Calculated properties

compound & case & theory & remark & shortest Ti-Ti distance within the cluster [Å] & shortest distance to a surface Si atom [Å] & net Bader charge on the cluster [e] & net Hirshfeld spin moment on the cluster [μB] & adhesion energy against the free cluster frozen in this shape (positive if bound) [eV] \\
\hline
a 4-atom Ti cluster on bare Si(100), with buckled dimers (p(2×2)) & lowest heaped or upright form & r²SCAN+rVV10 & may include a change of the surface itself; an atom lies within the surface & 2.66 & 2.52 & 3.98 & 0.9 & 13.59 \\